Q: What does HSE06 give for Tl₂MgSiTeSe₃ (Cm, #8)?
A: The mixing energy relative to MgTl₂SiTe₄ and MgTl₂SiSe₄ in the I4̄2m structure is 2.781 meV/atom.